First-principles data

HSE06 predicts that a pair made of a F-on-O substitution and a Mg-on-Si substitution in quartz (silica) (P3_221, #154) (lowest-energy configuration for each charge state) (remark: the supercell may bias an open shell's anisotropy; its two charges lie on unlike sites or axes; it may have changed its form; not checked against measurements) has a transition level above the valence band top at +2% biaxial strain in the (001) plane (0/-1) of 1.928 eV.